Compound, Space group, Case, Theory, Density [g/cm³], Mean distance to the nearest neighbour [Å], Lattice constant a [Å], Lattice constant c [Å], Mean distance from Co to its 8 nearest neighbours [Å], Mean distance from Pt to its 8 nearest neighbours [Å]
MgCoPtIn, "P4/mmm, #123", "superlattice, 2/2 stacking", r²SCAN, 10.70, 2.691, 4.226, 13.67, 2.632, 2.807